## Ba2Au2In3 in #12
r2SCAN meta-GGA results
interband ε2 (0.5 eV): 71
interband ε2 (0.75 eV): 47
interband ε2 (1 eV): 40
interband ε2 (1.25 eV): 34
interband ε2 (1.5 eV): 24
interband ε2 (2 eV): 16

## Mg8In in I4/mmm
r2SCAN meta-GGA results
interband ε2 (0.5 eV): 183
interband ε2 (0.75 eV): 80
interband ε2 (1 eV): 48
interband ε2 (1.25 eV): 45
interband ε2 (1.5 eV): 32
interband ε2 (2 eV): 11

## SrRhIrGa2 in #119
r2SCAN meta-GGA results
interband ε2 (3 eV): 10
interband ε2 (5 eV): 5.6

## Zr2TiPd3 in Cmmm
r2SCAN meta-GGA results
interband ε2 (0.5 eV): 83
interband ε2 (0.75 eV): 62
interband ε2 (1 eV): 46
interband ε2 (1.25 eV): 31
interband ε2 (1.5 eV): 23
interband ε2 (2 eV): 14

## YPd4Ga8 in #139
r2SCAN meta-GGA results
interband ε2 (3 eV): 13
interband ε2 (5 eV): 8.6

## ScMg3Zn8 in #160
r2SCAN meta-GGA results
interband ε2 (0.5 eV): 155
interband ε2 (0.75 eV): 87
interband ε2 (1 eV): 56
interband ε2 (1.25 eV): 48
interband ε2 (1.5 eV): 38
interband ε2 (2 eV): 29

## HgSbAs in #160
r2SCAN+rVV10 results
interband ε2 (3 eV): 19
interband ε2 (5 eV): 6.8

## PdAg2 in #12
r2SCAN meta-GGA results
interband ε2 (3 eV): 8.2
interband ε2 (5 eV): 4.0

## LaPd4As2 in #136
r2SCAN meta-GGA results
interband ε2 (3 eV): 10
interband ε2 (5 eV): 7.3

## Sr3Pd3In8 in Immm
r2SCAN meta-GGA results
interband ε2 (0.5 eV): 43
interband ε2 (0.75 eV): 33
interband ε2 (1 eV): 32
interband ε2 (1.25 eV): 32
interband ε2 (1.5 eV): 29
interband ε2 (2 eV): 22

## La3Zn2Al in #164
r2SCAN meta-GGA results
interband ε2 (0.5 eV): 43
interband ε2 (0.75 eV): 26
interband ε2 (1 eV): 34
interband ε2 (1.25 eV): 38
interband ε2 (1.5 eV): 32
interband ε2 (2 eV): 22

## Y3Mg3RhPtCu in #174
r2SCAN meta-GGA results
interband ε2 (0.5 eV): 88
interband ε2 (0.75 eV): 60
interband ε2 (1 eV): 38
interband ε2 (1.25 eV): 29
interband ε2 (1.5 eV): 21
interband ε2 (2 eV): 17

## ScMg2Zr2 in #139
r2SCAN meta-GGA results
interband ε2 (0.5 eV): 55
interband ε2 (0.75 eV): 45
interband ε2 (1 eV): 41
interband ε2 (1.25 eV): 33
interband ε2 (1.5 eV): 29
interband ε2 (2 eV): 24

## Y6MgS8 in #225
r2SCAN meta-GGA results
interband ε2 (3 eV): 0.34
interband ε2 (5 eV): 6.5

## Ca2PtIn3 in #194
r2SCAN meta-GGA results
interband ε2 (0.5 eV): 18
interband ε2 (0.75 eV): 28
interband ε2 (1 eV): 32
interband ε2 (1.25 eV): 34
interband ε2 (1.5 eV): 33
interband ε2 (2 eV): 19

## Y6Ir2AuTe3 in #12
r2SCAN+rVV10 results
interband ε2 (3 eV): 12
interband ε2 (5 eV): 10

## CaLaAl2Si2 in P-3m1
r2SCAN meta-GGA results
interband ε2 (3 eV): 15
interband ε2 (5 eV): 8.5

## ScZrPt2 in Cmcm
r2SCAN meta-GGA results
interband ε2 (0.5 eV): 54
interband ε2 (0.75 eV): 41
interband ε2 (1 eV): 36
interband ε2 (1.25 eV): 32
interband ε2 (1.5 eV): 31
interband ε2 (2 eV): 16

## LuRh in #221
r2SCAN meta-GGA results
interband ε2 (0.5 eV): 73
interband ε2 (0.75 eV): 42
interband ε2 (1 eV): 32
interband ε2 (1.25 eV): 22
interband ε2 (1.5 eV): 15
interband ε2 (2 eV): 9.7

## ordered Ta0.6Nb0.4 in #139
r2SCAN meta-GGA results
interband ε2 (3 eV): 18
interband ε2 (5 eV): 20

## La2RhZn3 in #25
r2SCAN meta-GGA results
interband ε2 (3 eV): 9.4
interband ε2 (5 eV): 6.0

## ZrNb4Ir5 in P4/mmm
r2SCAN meta-GGA results
interband ε2 (3 eV): 27
interband ε2 (5 eV): 13

## Ca2Pd4Si3 in #64
r2SCAN meta-GGA results
interband ε2 (0.5 eV): 60
interband ε2 (0.75 eV): 48
interband ε2 (1 eV): 32
interband ε2 (1.25 eV): 27
interband ε2 (1.5 eV): 23
interband ε2 (2 eV): 14

## YZr2Ga9 in #123
r2SCAN meta-GGA results
interband ε2 (0.5 eV): 125
interband ε2 (0.75 eV): 48
interband ε2 (1 eV): 28
interband ε2 (1.25 eV): 24
interband ε2 (1.5 eV): 22
interband ε2 (2 eV): 24

## Nb4VSn2 in #166
r2SCAN meta-GGA results
interband ε2 (3 eV): 21
interband ε2 (5 eV): 12

## InTa2S4 in #44
r2SCAN meta-GGA results
interband ε2 (0.5 eV): 2.7
interband ε2 (0.75 eV): 5.0
interband ε2 (1 eV): 5.1
interband ε2 (1.25 eV): 4.4
interband ε2 (1.5 eV): 4.1
interband ε2 (2 eV): 4.8

## YIrZn11 in #12
r2SCAN meta-GGA results
interband ε2 (0.5 eV): 116
interband ε2 (0.75 eV): 61
interband ε2 (1 eV): 50
interband ε2 (1.25 eV): 39
interband ε2 (1.5 eV): 30
interband ε2 (2 eV): 17

## Y3MgAu3In2 in Amm2
r2SCAN meta-GGA results
interband ε2 (3 eV): 14
interband ε2 (5 eV): 6.8

## Sc2NiIr in #225
r2SCAN meta-GGA results
interband ε2 (3 eV): 8.0
interband ε2 (5 eV): 13

## CoBe5 in F-43m
r2SCAN meta-GGA results
interband ε2 (3 eV): 17
interband ε2 (5 eV): 9.8

## Sc2RuZn in Fm-3m
r2SCAN meta-GGA results
interband ε2 (0.5 eV): 47
interband ε2 (0.75 eV): 48
interband ε2 (1 eV): 23
interband ε2 (1.25 eV): 18
interband ε2 (1.5 eV): 15
interband ε2 (2 eV): 14

## Ti4InSiN2 in #187
r2SCAN meta-GGA results
interband ε2 (0.5 eV): 68
interband ε2 (0.75 eV): 51
interband ε2 (1 eV): 34
interband ε2 (1.25 eV): 25
interband ε2 (1.5 eV): 21
interband ε2 (2 eV): 22